{"compound": "low-density amorphous InGaZnO4 (4.75 g/cm³)", "system": "O atom (bonded to 1 In, 1 Ga and 2 Zn; 3.35 Å from the defect) at an O vacancy (charge 0; the missing O was bonded to 2 In and 1 Zn; nearest metals In at 1.8 Å, Zn at 2.2 Å, In at 2.5 Å, Ga at 3.3 Å and In at 3.6 Å)", "method": "r²SCAN", "remark": "such values missed their lab check; a learned potential made the glass; includes a lasting rearrangement of the glass", "oxygen-17 quadrupolar coupling C_Q [MHz]": 2.14, "asymmetry parameter η of the electric field gradient tensor": 0.86}